Simulation summary

formula  space group  system  method  remark  3D migration barrier of interstitial H (HSE06) [eV]
zinc chromate  Cmcm  ion: H, by: interstitial, directions: 3  a search for hops corrected in HSE06 (with a learned potential, which alone relaxed some or all structures)  -  0.846
Sc3GaO6  Ia-3  ion: H, by: interstitial, directions: 3  HSE06 (on a learned potential's structures, which DFT didn't relax again where its forces were small, with any size correction from that potential's own relaxations, and in HSE06's lattice)  -  0.804
orthorhombic gadolinium scandate  -  -  a search for hops corrected in HSE06 (with a learned potential, which alone relaxed some or all structures)  -  0.565
Ba8HfTi7O24  I4mm  -  HSE06 (on a learned potential's structures, which DFT didn't relax again where its forces were small, with any size correction from that potential's own relaxations, and in HSE06's lattice)  -  0.63
Zn2Sn3O8  P4332  -  HSE06 (on a learned potential's structures, which DFT didn't relax again where its forces were small, with any size correction from that potential's own relaxations, and in HSE06's lattice)  -  1.411
Sr3SiO5  I4/mcm  -  a search for hops corrected in HSE06 (with a learned potential, which alone relaxed some or all structures)  -  1.224
Y3In2Ga3O12 garnet  -  -  HSE06 (on a learned potential's structures, which DFT didn't relax again where its forces were small, with any size correction from that potential's own relaxations, and in HSE06's lattice)  -  0.682
terbium iron garnet  Ia-3d  -  a search for hops corrected in HSE06 (with a learned potential, which alone relaxed some or all structures)  -  0.508
orthorhombic lanthanum ferrite  -  ion: H, by: interstitial, directions: 3  a search for hops corrected in HSE06 (with a learned potential, which alone relaxed some or all structures)  here with no correction for the supercell's size  0.499
Zn2Ge3O8  P4332  -  HSE06 (on a learned potential's structures, which DFT didn't relax again where its forces were small, with any size correction from that potential's own relaxations, and in HSE06's lattice)  -  1.493
cubic perovskite barium titanate  -  -  HSE06 (on a learned potential's structures, which DFT didn't relax again where its forces were small, with any size correction from that potential's own relaxations, and in HSE06's lattice)  -  0.399
strontium gallium tantalate  I4/m  -  HSE06 (on a learned potential's structures, which DFT didn't relax again where its forces were small, with any size correction from that potential's own relaxations, and in HSE06's lattice)  -  0.695
Hf2TiO6  Pbcn  ion: H, by: interstitial, directions: 3  HSE06 (on a learned potential's structures, which DFT didn't relax again where its forces were small, with any size correction from that potential's own relaxations, and in HSE06's lattice)  -  1.168
Zn2Ti3O8  P4332  -  HSE06 (on a learned potential's structures, which DFT didn't relax again where its forces were small, with any size correction from that potential's own relaxations, and in HSE06's lattice)  -  1.107
hafnium germanate  I41/a  -  a search for hops corrected in HSE06 (with a learned potential, which alone relaxed some or all structures)  -  0.534
LN-type zinc metastannate  -  -  a search for hops corrected in HSE06 (with a learned potential, which alone relaxed some or all structures)  -  0.861
Zn2Zr3O8  P4332  -  HSE06 (on a learned potential's structures, which DFT didn't relax again where its forces were small, with any size correction from that potential's own relaxations, and in HSE06's lattice)  -  0.99